Calculated properties

MACE-MPA-0 (machine-learned potential) predicts that Ti2V2Si3 in #12 has a shear modulus (Hill average) of 69.68 GPa, a Young's modulus (Hill average) of 181.3 GPa, a highest zone-centre vibration of the computed cell of 356.5 cm⁻¹, a Poisson's ratio (Hill average) of 0.301, a longitudinal speed of sound in a polycrystal of 7.120 km/s and a transverse speed of sound in a polycrystal of 3.800 km/s.
PET-MAD-S 1.6 (machine-learned potential) gives ZrNb2V3Ir2 in #5 a shear modulus (Hill average) of 84.04 GPa, a Young's modulus (Hill average) of 218.6 GPa, a highest zone-centre vibration of the computed cell of 309.8 cm⁻¹, an energy of mixing from ZrNb5Ir2 and ZrV5Ir2 in the P-4m2 structure of 12.98 meV/atom, a Poisson's ratio (Hill average) of 0.300 and a longitudinal speed of sound in a polycrystal of 5.250 km/s.
PET-OMat-S (machine-learned potential) predicts that Ca4Fe4P4C3N in #107 has a shear modulus (Hill average) of 61.46 GPa, a Young's modulus (Hill average) of 155.6 GPa, a highest zone-centre vibration of the computed cell of 912.4 cm⁻¹, an energy of mixing from CaFePN and CaFePC in the P4/nmm structure of -1.186 meV/atom, a Poisson's ratio (Hill average) of 0.265 and a longitudinal speed of sound in a polycrystal of 6.879 km/s.
PET-OMat-S (machine-learned potential) predicts that BeAg2SnSe4 in #82 has a shear modulus (Hill average) of 17.43 GPa, a Young's modulus (Hill average) of 46.84 GPa, an elastic constant C11 of 68.04 GPa, an elastic constant C12 of 43.78 GPa, an elastic constant C13 of 42.19 GPa and an elastic constant C33 of 59.37 GPa.
PET-OMat-S (machine-learned potential) predicts that Ti4Ru in #166 has a shear modulus (Hill average) of 55.23 GPa, a Young's modulus (Hill average) of 145.3 GPa, an elastic constant C11 of 208.5 GPa, an elastic constant C12 of 99.10 GPa, an elastic constant C13 of 85.94 GPa and an elastic constant C33 of 225.4 GPa.
PET-OMat-S+D3(BJ) (machine-learned potential) predicts that Mg2Ge2SbAs3 in #5 has a shear modulus (Hill average) of 22.54 GPa, a Young's modulus (Hill average) of 59.10 GPa, a highest zone-centre vibration of the computed cell of 298.8 cm⁻¹, an energy of mixing from MgGeAs2 and MgGeSb2 in the I-42d structure of 8.329 meV/atom, a Poisson's ratio (Hill average) of 0.311 and a longitudinal speed of sound in a polycrystal of 4.368 km/s.
PET-MAD-S 1.6 (machine-learned potential) predicts that V9Mo in C2/m has a shear modulus (Hill average) of 34.21 GPa, a Young's modulus (Hill average) of 94.74 GPa, a Poisson's ratio (Hill average) of 0.385, a longitudinal speed of sound in a polycrystal of 5.217 km/s, a transverse speed of sound in a polycrystal of 2.257 km/s and an elastic Debye temperature of 317.1 K.
SevenNet-0 (machine-learned potential) predicts that Fe3Co2Ni7 in #5 has a shear modulus (Hill average) of 50.46 GPa, a Young's modulus (Hill average) of 137.4 GPa, a Poisson's ratio (Hill average) of 0.361, a longitudinal speed of sound in a polycrystal of 5.158 km/s, a transverse speed of sound in a polycrystal of 2.405 km/s and an elastic Debye temperature of 362.1 K.
SevenNet-l3i5 (machine-learned potential) gives Sr2PdGe2 in #12 a shear modulus (Hill average) of 18.02 GPa, a Young's modulus (Hill average) of 47.16 GPa, a Poisson's ratio (Hill average) of 0.308, a longitudinal speed of sound in a polycrystal of 3.494 km/s, a transverse speed of sound in a polycrystal of 1.840 km/s and an elastic Debye temperature of 205.1 K.
SevenNet-0 (machine-learned potential) gives Cu3AgNb4O12 in P1 a shear modulus (Hill average) of 42.17 GPa, a Young's modulus (Hill average) of 115.6 GPa, a highest zone-centre vibration of the computed cell of 814.9 cm⁻¹, an energy of mixing from CuNbO3 and AgNbO3 in the P21/c structure of 16.62 meV/atom, a Poisson's ratio (Hill average) of 0.370 and a longitudinal speed of sound in a polycrystal of 5.808 km/s.
PET-OMAD-S (machine-learned potential) gives BaMgGaSn2 in #119 a shear modulus (Hill average) of 6.44 GPa, a Young's modulus (Hill average) of 18.26 GPa, an elastic constant C11 of 43.25 GPa, an elastic constant C12 of 30.77 GPa, an elastic constant C13 of 36.55 GPa and an elastic constant C33 of 44.71 GPa.
SevenNet-l3i5+D3(BJ) (machine-learned potential) gives PbMn2I6 in C2/m a shear modulus (Hill average) of 7.57 GPa, a Young's modulus (Hill average) of 19.81 GPa and a Poisson's ratio (Hill average) of 0.309.
PET-OMAD-S (machine-learned potential) gives Sc4Zr in #87 a shear modulus (Hill average) of 27.32 GPa, a Young's modulus (Hill average) of 70.80 GPa, an elastic constant C11 of 87.68 GPa, an elastic constant C12 of 38.88 GPa, an elastic constant C13 of 46.29 GPa and an elastic constant C33 of 82.12 GPa.
PET-OMat-S (machine-learned potential) gives Y3Ga2SnGe in #8 a shear modulus (Hill average) of 40.39 GPa, a Young's modulus (Hill average) of 101.1 GPa, a highest zone-centre vibration of the computed cell of 246.8 cm⁻¹, an energy of mixing from Y3Ga2Ge2 and Y3Ga2Sn2 in the C2/m structure of 6.479 meV/atom, a Poisson's ratio (Hill average) of 0.251 and a longitudinal speed of sound in a polycrystal of 4.500 km/s.
PET-OMAD-S (machine-learned potential) gives K2PdS2 in #55 a shear modulus (Hill average) of 16.20 GPa, a Young's modulus (Hill average) of 41.98 GPa, a Poisson's ratio (Hill average) of 0.296, a longitudinal speed of sound in a polycrystal of 4.018 km/s, a transverse speed of sound in a polycrystal of 2.163 km/s and an elastic Debye temperature of 249.7 K.
DFT (PBEsol) predicts that TaCoCuAl in #216 has a shear modulus (Hill average) of 59.39 GPa, a Young's modulus (Hill average) of 162.4 GPa, an elastic constant C11 of 241.5 GPa, an elastic constant C12 of 184.8 GPa, an elastic constant C44 of 96.94 GPa and a Poisson's ratio (Hill average) of 0.367.
PET-OMat-S (machine-learned potential) predicts that Ru4AuAl5 in #123 has a shear modulus (Hill average) of 87.48 GPa, a Young's modulus (Hill average) of 224.9 GPa, an elastic constant C11 of 275.8 GPa, an elastic constant C12 of 134.5 GPa, an elastic constant C13 of 117.7 GPa and an elastic constant C33 of 279.9 GPa.
DFT (PBEsol) gives Na2AuCoO4 in #38 (remark: not the ground state) a shear modulus (Hill average) of 17.87 GPa, a Young's modulus (Hill average) of 47.66 GPa, a largest spin moment on one atom of 1.465 μB, a Poisson's ratio (Hill average) of 0.333, a longitudinal speed of sound in a polycrystal of 3.633 km/s and a transverse speed of sound in a polycrystal of 1.817 km/s.
PET-OMat-S (machine-learned potential) predicts that Ti12CuNi3 in #139 has a shear modulus (Hill average) of 46.50 GPa, a Young's modulus (Hill average) of 123.7 GPa, a highest zone-centre vibration of the computed cell of 281.3 cm⁻¹, an energy of mixing from Ti3Cu and Ti3Ni in the P4/mmm structure of 8.522 meV/atom, a Poisson's ratio (Hill average) of 0.331 and a longitudinal speed of sound in a polycrystal of 5.785 km/s.
MACE-MPA-0 (machine-learned potential) gives CsRbNp2Cu2S6 in #38 a shear modulus (Hill average) of 18.29 GPa, a Young's modulus (Hill average) of 45.47 GPa, a highest zone-centre vibration of the computed cell of 271.3 cm⁻¹, an energy of mixing from CsNpCuS3 and RbNpCuS3 in the Cmcm structure of 1.756 meV/atom, a Poisson's ratio (Hill average) of 0.243 and a longitudinal speed of sound in a polycrystal of 3.181 km/s.
MACE-MPA-0 (machine-learned potential) gives MoPt3 in #194 a shear modulus (Hill average) of 108.6 GPa, a Young's modulus (Hill average) of 287.1 GPa, an elastic constant C11 of 438.7 GPa, an elastic constant C12 of 201.6 GPa, an elastic constant C13 of 175.5 GPa and an elastic constant C33 of 438.8 GPa.
MACE-MPA-0 (machine-learned potential) predicts that ordered NiGe0.5Si0.5 in #26 has a shear modulus (Hill average) of 66.93 GPa, a Young's modulus (Hill average) of 174.5 GPa, a Poisson's ratio (Hill average) of 0.303, a longitudinal speed of sound in a polycrystal of 5.806 km/s, a transverse speed of sound in a polycrystal of 3.084 km/s and an elastic Debye temperature of 437.9 K.
PET-MAD-S 1.6 (machine-learned potential) gives Ti3CuAg2S8 in #166 a shear modulus (Hill average) of 10.28 GPa, a Young's modulus (Hill average) of 29.64 GPa, an elastic constant C11 of 122.1 GPa, an elastic constant C12 of 64.09 GPa, an elastic constant C13 of 63.71 GPa and an elastic constant C33 of 133.4 GPa.
MEAM (force field) gives Ti5V7 in #164 a shear modulus (Hill average) of 59.56 GPa, a Young's modulus (Hill average) of 157.3 GPa, an elastic constant C11 of 221.3 GPa, an elastic constant C12 of 103.4 GPa, an elastic constant C13 of 105.8 GPa and an elastic constant C33 of 247.8 GPa.